LC-ωPBE-D3(BJ)/SMD//B3LYP-D4 predicts that the aqueous oxidation of the Ge-Si bond of GeH2-Si on an edge of a ten-atom cage cut from silicon and capped with H, as on a (100) face, with Si elsewhere (a cluster model of SiGe) by H2O2 (with 3 extra water molecules treated explicitly, 1 mol L⁻¹ etchant, oxidation via a multistep mechanism) (remark: this method missed its lab check; ωB97M-V's barriers for Ge and SiGe are far above those from measured etch rates) has a ΔG‡ at 25 °C (maximum rise in G from the reactants or any prior minimum) of 157.5 kJ mol⁻¹ and a decadic logarithm of the Eyring–Polanyi rate per bond in s⁻¹ at 25 °C with etchant at 1 mol dm⁻³ of -14.8. ωB97M-V/C-PCM//B3LYP-D4 predicts that GeH(GeH3)2-GeH3 + F⁻ + NH4⁺ in water, Ge-Ge bond cleavage (cluster model of germanium) (reactants plus 3 explicit H2O, preformed etchant complex conc. 1 M, direct non-adduct route) (remark: this method missed its lab check; ωB97M-V's barriers for Ge and SiGe are far above those from measured etch rates) has a ΔG‡ at 25 °C (maximum rise in G from the reactants or any prior minimum) of 154.4 kJ mol⁻¹ and a log10 k (Eyring, per bond, k in s⁻¹, 25 °C, 1 M preassociated etchant) of -14.3. r²SCAN-D4/SMD//B3LYP-D4 gives H2O2 oxidation of the Si-Si bond in SiH3-SiH3, a cluster model of silicon, in water (c(etchant) = 1 mol dm⁻³, one-step oxidation, no extra explicit water molecules) (remark: this method missed its lab check; another saddle is lower in this method) a ΔG‡ at 25 °C (maximum rise in G from the reactants or any prior minimum) of 152.1 kJ mol⁻¹ and a decadic logarithm of the Eyring–Polanyi rate per bond in s⁻¹ at 25 °C with etchant at 1 mol dm⁻³ of -13.9. ωB97M-V/SMD//B3LYP-D4 gives H3PO4-assisted hydrolysis of the Si–H bond of the silicon cluster model Si(SiH3)2(OH)-H in aqueous solution (3 additional explicit waters, etchant concentration 1 mol/L, direct mechanism with no adduct formation, alternative to the lowest-energy path located) (remark: this method missed its lab check) a ΔG‡ at 25 °C (maximum rise in G from the reactants or any prior minimum) of 110.6 kJ mol⁻¹. LC-ωPBE-D3(BJ)/SMD//B3LYP-D4 predicts that the wet acid-etch step in which aqueous H3O⁺ hydrolyses the Si-O bond of Si(C2H5)(CH3)2-OSiH3 (silylated oxide or low-k film cluster model) (extra explicit waters: 3, etchant: 1 M, mechanism: associative, path: alternative to the lowest found) (remark: this method missed its lab check; probably too high, as the hydronium must stay beside the bond) has a ΔG‡ at 25 °C (maximum rise in G from the reactants or any prior minimum) of 104.3 kJ mol⁻¹. ωB97M-V/SMD//B3LYP-D4 gives the aqueous cleavage of the Si-N bond of SiF3-NHSiH3 (a cluster model of silicon nitride) by F⁻ (4 further explicit waters, etchant at 1 mol/L, an alternative to the lowest path found, associative path) (remark: this method missed its lab check; ωB97M-V's Si-N barriers are far below those from measured etch rates) a ΔG‡ at 25 °C (maximum rise in G from the reactants or any prior minimum) of 48.0 kJ mol⁻¹. ωB97M-V/SMD//B3LYP-D4 gives the aqueous oxidation of the Si-Si bond of Si(SiH3)3-SiH3 (a silicon cluster model) by peracetic acid with HF (1 mol dm⁻³ preassociated etchant, 3 further water molecules treated explicitly, oxidation in more than one elementary step) (remark: this method missed its lab check) a ΔG‡ at 25 °C (maximum rise in G from the reactants or any prior minimum) of 111.5 kJ mol⁻¹ and a log10 k (Eyring, per bond, k in s⁻¹, 25 °C, 1 M preassociated etchant) of -6.7. LC-ωPBE-D3(BJ)/SMD//B3LYP-D4 predicts that aqueous-phase scission of the gallium–nitrogen bond in Ga(NH2)2(NH3)-NHGa(NH2)2(NH3) (a molecular model for GaN) by the F⁻ ion (3 additional explicit waters, etchant concentration 1 mol/L, via initial coordination of the entering group to the metal) (remark: this method missed its lab check; the metal has fewer neighbors than in many solids, so may react far more easily than its film; the metal may hold too few waters; ωB97M-V's barriers on metals are below measured ones; forms with a further bridge, which can be much lower, were left out) has a ΔG‡ at 25 °C (maximum rise in G from the reactants or any prior minimum) of 61.1 kJ mol⁻¹ and a decadic logarithm of the Eyring–Polanyi rate per bond in s⁻¹ at 25 °C with etchant at 1 mol dm⁻³ of 2.1. r²SCAN-D4/SMD//B3LYP-D4 predicts that the Si–H bond-breaking reaction of the model silicon cluster Si(SiH3)3-H with water in the aqueous phase (1 extra explicit H2O, pure water with no added etchant, direct, adduct-free) (remark: this method missed its lab check) has a ΔG‡ at 25 °C (maximum rise in G from the reactants or any prior minimum) of 154.4 kJ mol⁻¹ and a decadic logarithm of the Eyring–Polanyi rate per bond in s⁻¹ at 25 °C in neat water of -14.3. ωB97M-V/SMD//B3LYP-D4 predicts that NH3-assisted hydrolysis of the Si-H bond in SiH2(GeH3)-H, a SiGe cluster model, in water (3 extra explicit H2O, [etchant] = 1 M, associative pathway) (remark: this method missed its lab check) has a ΔG‡ at 25 °C (maximum rise in G from the reactants or any prior minimum) of 97.7 kJ mol⁻¹, a decadic logarithm of the Eyring–Polanyi rate per bond in s⁻¹ at 25 °C with etchant at 1 mol dm⁻³ of -4.3 and a log_10 of the second-order transition-state theory rate constant per bond in M⁻¹ s⁻¹ (25 °C, dilute limit) of -4.3. PBE0-D3(BJ)/SMD//B3LYP-D4 predicts that the aqueous cleavage of the Ge-Si bond of Ge(SiH3)3-SiH3 (a cluster model of SiGe) by HF2⁻ with NH4⁺ (3 further explicit waters, etchant at 1 mol/L, its parts already together, direct path with no adduct) (remark: this method missed its lab check; ωB97M-V's barriers for Ge and SiGe are far above those from measured etch rates) has a ΔG‡ at 25 °C (maximum rise in G from the reactants or any prior minimum) of 191.2 kJ mol⁻¹ and a log10 k (Eyring, per bond, k in s⁻¹, 25 °C, 1 M preassociated etchant) of -20.7. PBE0-D3(BJ)/SMD//B3LYP-D4 gives the aqueous cleavage of the Si-C bond of Si(OH)3-CH3 (a cluster model of a low-k organosilicate) by HF2⁻ (6 further explicit waters, etchant at 1 mol/L, associative path) (remark: this method missed its lab check) a ΔG‡ at 25 °C (maximum rise in G from the reactants or any prior minimum) of 154.0 kJ mol⁻¹ and a decadic logarithm of the Eyring–Polanyi rate per bond in s⁻¹ at 25 °C with etchant at 1 mol dm⁻³ of -14.2. ωB97M-V/SMD//B3LYP-D4 gives the aqueous cleavage of the Si-O bond of Si(CH3)(OH)2-OSiH3 (a cluster model of a low-k organosilicate) by H2O2 (keeping its O-O bond) (3 further explicit waters, etchant at 1 mol/L, an alternative to the lowest path found, associative path) (remark: this method missed its lab check) a ΔG‡ at 25 °C (maximum rise in G from the reactants or any prior minimum) of 101.7 kJ mol⁻¹. LC-ωPBE-D3(BJ)/SMD//B3LYP-D4 gives the aqueous cleavage of the Si-N bond of Si(OSiH3)(NH2)2-NHSiH3 (a cluster model of silicon oxynitride) by HF with HCl (3 further explicit waters, etchant at 1 mol/L, its parts already together, an alternative to the lowest path found, associative path) (remark: this method missed its lab check; ωB97M-V's Si-N barriers are far below those from measured etch rates) a ΔG‡ at 25 °C (maximum rise in G from the reactants or any prior minimum) of 37.2 kJ mol⁻¹. PBE0-D3(BJ)/SMD//B3LYP-D4 gives the aqueous etch step in which H3PO4 breaks the Si-O bond of the Ga-silicate cluster Si(OH)3-OGa(OH)2(H2O) (3 extra explicit H2O, [etchant] = 1 M, associative pathway) (remark: this method missed its lab check; the metal has fewer neighbors than in many solids, so may react far more easily than its film; the metal may hold too few waters; forms with a further bridge, which can be much lower, were left out) a ΔG‡ at 25 °C (maximum rise in G from the reactants or any prior minimum) of 69.5 kJ mol⁻¹ and a decadic logarithm of the Eyring–Polanyi rate per bond in s⁻¹ at 25 °C with etchant at 1 mol dm⁻³ of 0.6. ωB97M-V/C-PCM//B3LYP-D4 gives the etch reaction in which HF in water breaks the Zn-O bond of Zn(OH)(H2O)2-OIn(OH)2(H2O) (a cluster mimicking IGZO, ITO or another oxide of In, Ga, Zn or Sn) (3 additional explicit waters, etchant concentration 1 mol/L, via initial coordination of the entering group to the metal) (remark: this method missed its lab check; the metal has fewer neighbors than in many solids, so may react far more easily than its film; the metal may hold too few waters; ωB97M-V's barriers on metals are below measured ones; forms with a further bridge, which can be much lower, were left out) a ΔG‡ at 25 °C (maximum rise in G from the reactants or any prior minimum) of 38.3 kJ mol⁻¹ and a decadic logarithm of the Eyring–Polanyi rate per bond in s⁻¹ at 25 °C with etchant at 1 mol dm⁻³ of 6.1. ωB97M-V/SMD//B3LYP-D4 gives the H2O2-induced oxidation in water of the Si–Ge linkage in a Si(GeH3)(OH)2–GeH3 cluster representing SiGe (with 6 extra water molecules treated explicitly, 1 mol L⁻¹ etchant, oxidation via a multistep mechanism) (remark: this method missed its lab check; ωB97M-V's barriers for Ge and SiGe are far above those from measured etch rates) a ΔG‡ at 25 °C (maximum rise in G from the reactants or any prior minimum) of 81.6 kJ mol⁻¹, a decadic logarithm of the Eyring–Polanyi rate per bond in s⁻¹ at 25 °C with etchant at 1 mol dm⁻³ of -1.5 and a log_10 of the second-order transition-state theory rate constant per bond in M⁻¹ s⁻¹ (25 °C, dilute limit) of -1.5. PBE0-D3(BJ)/SMD//B3LYP-D4 gives aqueous-phase Si-N cleavage by HF + H3PO4 in Si(NHSiH3)(NH2)2-NH2 (SiN cluster model) (associative mechanism, 3 additional explicit waters, preformed etchant complex at 1 mol/L) (remark: this method missed its lab check; ωB97M-V's Si-N barriers are far below those from measured etch rates) a ΔG‡ at 25 °C (maximum rise in G from the reactants or any prior minimum) of 82.5 kJ mol⁻¹ and a log10 k (Eyring, per bond, k in s⁻¹, 25 °C, 1 M preassociated etchant) of -1.7. ωB97M-V/C-PCM//B3LYP-D4 gives the aqueous oxidation of the Ga-As bond of Ga(OH)2(H2O)-AsH2 (a cluster model of GaAs) by H2O2 with H3O⁺ (3 further explicit waters, etchant at 1 mol/L, its parts already together, multistep oxidation) (remark: this method missed its lab check; probably too high, as this functional overestimates saddles with a long O-O bond; the metal has fewer neighbors than in many solids, so may react far more easily than its film; the metal may hold too few waters; ωB97M-V's barriers on metals are below measured ones) a ΔG‡ at 25 °C (maximum rise in G from the reactants or any prior minimum) of 112.7 kJ mol⁻¹ and a log10 k (Eyring, per bond, k in s⁻¹, 25 °C, 1 M preassociated etchant) of -7.0. r²SCAN-D4/SMD//B3LYP-D4 predicts that H3O⁺-mediated Sn–O bond hydrolysis in Sn(OH)–OSnOH (SnO cluster model) in aqueous solution (3 additional explicit water molecules, 1 M etchant, hydrolysis) (remark: this method missed its lab check; rough, as its top isn't a saddle; the metal has fewer neighbors than in many solids, so may react far more easily than its film; the metal may hold too few waters; ωB97M-V's barriers on metals are below measured ones; forms with a further bridge, which can be much lower, were left out) has a ΔG‡ at 25 °C (maximum rise in G from the reactants or any prior minimum) of 37.4 kJ mol⁻¹ and a decadic logarithm of the Eyring–Polanyi rate per bond in s⁻¹ at 25 °C with etchant at 1 mol dm⁻³ of 6.2. ωB97M-V/C-PCM//B3LYP-D4 predicts that the reaction of F⁻ with the SiGe oxide cluster model Ge(OH)F2-OSiH3 that breaks the Ge–O bond in aqueous solution (with 3 extra explicit solvent waters and 1 molar etchant, a second alternative (associative) to the lowest-lying pathway found) (remark: this method missed its lab check) has a ΔG‡ at 25 °C (maximum rise in G from the reactants or any prior minimum) of 39.5 kJ mol⁻¹. ωB97M-V/C-PCM//B3LYP-D4 gives the aqueous reaction of HF2⁻ and NH4⁺ with Si(OH)3-NHSi(OH)3 (a model cluster for Si3N4) that breaks the Si–N bond (1 M pre-complexed etchant, +3 explicit H2O, associative route, alternative to the lowest route found) (remark: this method missed its lab check; ωB97M-V's Si-N barriers are far below those from measured etch rates) a ΔG‡ at 25 °C (maximum rise in G from the reactants or any prior minimum) of 51.5 kJ mol⁻¹. LC-ωPBE-D3(BJ)/SMD//B3LYP-D4 predicts that the wet-etch step in which aqueous OH⁻ breaks the Ti-O bond of the TiO2 cluster model Ti(OH)3-OTi(OH)3 (no added explicit waters, c(etchant) = 1 mol dm⁻³, via hydrolysis) (remark: this method missed its lab check; the metal has fewer neighbors than in many solids, so may react far more easily than its film; the metal may hold too few waters; with so few waters the barrier may be far off; ωB97M-V's barriers on metals are below measured ones; forms with a further bridge, which can be much lower, were left out) has a ΔG‡ at 25 °C (maximum rise in G from the reactants or any prior minimum) of 33.1 kJ mol⁻¹ and a decadic logarithm of the Eyring–Polanyi rate per bond in s⁻¹ at 25 °C with etchant at 1 mol dm⁻³ of 7.0. PBE0-D3(BJ)/SMD//B3LYP-D4 predicts that the aqueous cleavage of the Si-Si bond of SiH-Si at a corner of a ten-atom cage cut from silicon and capped with H, as on a (111) face (a cluster model of silicon) by water (helped by H3PO4) (3 further explicit waters, etchant at 1 mol/L, a second alternative to the lowest path found, direct path with no adduct) (remark: this method missed its lab check) has a ΔG‡ at 25 °C (maximum rise in G from the reactants or any prior minimum) of 161.7 kJ mol⁻¹.